Calculated properties

crystal & case & theory & remark & result \\
\hline
amorphous mixed oxide of indium, gallium and zinc in the atomic proportions 1:3:6 & Zn atom (bonded to 4 O at 1.92 to 2.00 Å) (the lower in coupling of 2 such), pristine, quenched model 6 & r²SCAN & such values missed their lab check; a learned potential made the glass & C_Q(⁶⁷Zn) -15.9 MHz; electric-field-gradient (EFG) asymmetry η 0.53 \\
non-crystalline Ga-Zn oxide of metal composition Ga:Zn = 2:1 & Ga atom (bonded to 5 O; 3.87 Å from the defect) at an O vacancy holding one H (charge -1; as H on metal; the missing O was bonded to 2 Ga and 1 Zn; nearest metals Ga at 1.6 Å, Zn at 1.8 Å, Ga at 3.1 Å, Zn at 3.4 Å and Ga at 3.5 Å) & r²SCAN & such values missed their lab check; a learned potential made the glass; metals trap two of the electrons & NQCC C_Q for Ga-71 -13.2 MHz; electric-field-gradient (EFG) asymmetry η 0.30 \\
amorphous mixed oxide of indium, gallium and zinc in the atomic proportions 3:1:1 & O atom (bonded to 1 In, 1 Ga and 1 Zn at 1.82 to 2.11 Å), pristine, quenched model 7 & HSE06 on r2SCAN geometries & such values missed their lab check; a learned potential made the glass & ¹⁷O QCC (C_Q) 5.41 MHz \\
SiO$_{2}$(0001) α-quartz surface bearing 9.7 F atoms per square nanometre, after each of 4.2 O atoms per square nanometre was swapped for 2 F atoms & 1.44 nm² supercell & r2SCAN+rVV10 & from a provisional projection & back-bond strength as mean ICOHP before modification, Si–O bonds that stay intact at surface Si bonding to 1 added F -9.15 eV; mean ICOHP of the intact Si–O back bonds after modification, for surface Si bonded to 1 added F -9.29 eV \\